First-principles data

Within r²SCAN+D3(BJ), Bi1 Sb2 Sc1 Se2 Te4 [Pm, #6] is found to have a shortest distance from Bi to its first shell of neighbours of 2.978 Å and a longest distance from Bi to its first shell of neighbours of 3.228 Å.